DFT results

When Pd3Mg (space group Fmmm) is calculated with PET-OMAD-S (machine-learned potential), the volume is 15 A^3/atom.
When Pb2Ba (space group #62) is calculated with PET-MAD-S 1.6 (machine-learned potential), the volume is 38 A^3/atom.
We ran PET-OMat-S (machine-learned potential) on WMo5Si2 (space group #115) and found that its volume is 15 A^3/atom.
We ran SevenNet-l3i5 (machine-learned potential) on Ca4Se3 (space group #166) and found that its volume is 29 A^3/atom.